{"formula": "methylated amorphous SiO2 (a model of SiOCH), with 2.8 Si-CH3 and 1.4 OH per nm², carrying the product of O-H* + MoO2Br2 → O-MoO2Br* + HBr", "case": "H2 adsorbed, 1.45 nm² cell", "xc": "transition-state theory on rev-vdW-DF2//r²SCAN+rVV10", "remark": "not checked against measurements; one patch of a glass that a learned potential made; the slab may have a lower form", "log10 of the molecular desorption rate constant in s⁻¹ at 150 °C": 12.7, "log10 of the molecular desorption rate constant in s⁻¹ at 250 °C": 12.6, "log10 of the molecular desorption rate constant in s⁻¹ at 350 °C": 12.5, "log10 of the molecular desorption rate constant in s⁻¹ at 450 °C": 12.5}
{"formula": "4H-SiC(0001) slab with every top-layer silicon atom terminated by one hydrogen atom", "case": "aniline adsorbed, surface cell area 0.98 nm²", "xc": "transition-state theory on rev-vdW-DF2//r²SCAN+rVV10", "remark": "not checked against measurements; on the hexagonally stacked one of this polytype's two terraces", "log10 of the molecular desorption rate constant in s⁻¹ at 150 °C": 12.6}
{"formula": "clean TiN(100)", "case": "W(CO)6 adsorbed on a full inhibitor layer of butanethiol (bound by BuSH → C4H9S* + ½ H2; 5.6 per nm²), surface cell area 1.78 nm²", "xc": "transition-state theory on optB88-vdW//r²SCAN+rVV10", "remark": "not checked against measurements; its electronic state is in doubt; the reference layer relaxed to a lower form; with estimated vibrations", "log10 of the molecular desorption rate constant in s⁻¹ at 150 °C": 12.8}
{"formula": "amorphous Si3N4 with 4.3 NH2 and 4.3 NH per nm²", "case": "(cyclopentadienyl)tris(dimethylamido)hafnium adsorbed on a full inhibitor layer of 2,2,6,6-tetramethyl-3,5-heptanedione (enol) (bound by Hthd + NH2* → C11H19O2* + NH3; 1.7 per nm²), 1.16 nm² cell", "xc": "transition-state theory on rev-vdW-DF2//r²SCAN+rVV10", "remark": "not checked against measurements; one patch of a glass that a learned potential made; the slab has a lower form; with estimated vibrations", "log10 of the molecular desorption rate constant in s⁻¹ at 150 °C": 12.4}
{"formula": "Ru (0001), bare", "case": "tricarbonyl(2,3-dimethylbutadiene)ruthenium adsorbed on a full inhibitor layer of 3-hexyne (bound by hexyne → C6H9* + ½ H2; 3.2 per nm²), less one molecule per cell,, surface cell area 1.57 nm²", "xc": "transition-state theory on optB88-vdW//r²SCAN+rVV10", "remark": "not checked against measurements; the adsorbed precursor has a lower state, perhaps behind a barrier; with estimated vibrations", "log10 of the molecular desorption rate constant in s⁻¹ at 150 °C": 11.7}
{"formula": "a-Al2O3 with a surface OH coverage of 7.2 per nm²", "case": "Mo(CO)6 adsorbed on a full inhibitor layer of pivalic acid (bound by tBuCOOH + OH* → C5H9O2* + H2O; 3.6 per nm²), surface cell area 1.11 nm²", "xc": "transition-state theory on ωB97M-V//r²SCAN+rVV10", "remark": "not checked against measurements; one patch of a glass that a learned potential made; the slab has a lower form; with estimated vibrations", "log10 of the molecular desorption rate constant in s⁻¹ at 150 °C": 12.9}
{"formula": "clean NiAl(110)", "case": "tetrakis(dimethylamido)hafnium adsorbed on a full inhibitor layer of aniline (bound by aniline → C6H6N* + ½ H2; 4.3 per nm²), less one molecule per cell,, surface cell area 0.92 nm²", "xc": "transition-state theory on rev-vdW-DF2//r²SCAN+rVV10", "remark": "not checked against measurements; crowded by its periodic images; with estimated vibrations", "log10 of the molecular desorption rate constant in s⁻¹ at 150 °C": 11.8}
{"formula": "amorphous HfO2 with 6.7 OH per nm²", "case": "HfI4 adsorbed on a full inhibitor layer of acetylacetone (enol) (bound by Hacac + OH* → C5H7O2* + H2O; 3.3 per nm²), 1.19 nm² cell", "xc": "transition-state theory on optB88-vdW//r²SCAN+rVV10", "remark": "not checked against measurements; one patch of a glass that a learned potential made; the adsorbed precursor has a lower state, perhaps behind a barrier; with estimated vibrations", "log10 of the molecular desorption rate constant in s⁻¹ at 150 °C": 10.3, "log10 of the molecular desorption rate constant in s⁻¹ at 250 °C": 11.8, "log10 of the molecular desorption rate constant in s⁻¹ at 350 °C": 12.7}
{"formula": "Cu (111), bare", "case": "(cyclopentadienyl)tris(dimethylamido)hafnium adsorbed on a full inhibitor layer of hexanethiol (bound by HexSH → C6H13S* + ½ H2; 6.1 per nm²), less one molecule per cell,, surface cell area 1.48 nm²", "xc": "transition-state theory on optB88-vdW//r²SCAN+rVV10", "remark": "not checked against measurements; with estimated vibrations", "log10 of the molecular desorption rate constant in s⁻¹ at 150 °C": 10.5, "log10 of the molecular desorption rate constant in s⁻¹ at 250 °C": 12.2}
{"formula": "W (110), bare", "case": "tricarbonyl(trimethylenemethane)ruthenium adsorbed on a full inhibitor layer of 3-hexyne (bound by hexyne → C6H9* + ½ H2; 3.4 per nm²), surface cell area 1.48 nm²", "xc": "transition-state theory on r²SCAN+rVV10", "remark": "not checked against measurements; with estimated vibrations", "log10 of the molecular desorption rate constant in s⁻¹ at 150 °C": 12.9}
{"formula": "silicon (100) surface, 2×1 dimer reconstruction, with one hydrogen atom on each dimer atom", "case": "acetylacetone (enol) adsorbed, surface cell area 1.18 nm²", "xc": "transition-state theory on ωB97M-V//r²SCAN+rVV10", "remark": "not checked against measurements", "log10 of the molecular desorption rate constant in s⁻¹ at 150 °C": 11.9, "log10 of the molecular desorption rate constant in s⁻¹ at 250 °C": 12.9}
{"formula": "Si0.5Ge0.5(100)(2×1) at 1 ML H coverage (one H on each dimer atom)", "case": "PH3 adsorbed, surface cell area 1.22 nm²", "xc": "transition-state theory on optB88-vdW//r²SCAN+rVV10", "remark": "not checked against measurements; one random arrangement of the alloy", "log10 of the molecular desorption rate constant in s⁻¹ at 150 °C": 12.2, "log10 of the molecular desorption rate constant in s⁻¹ at 250 °C": 12.6, "log10 of the molecular desorption rate constant in s⁻¹ at 350 °C": 12.8, "log10 of the molecular desorption rate constant in s⁻¹ at 450 °C": 13.0}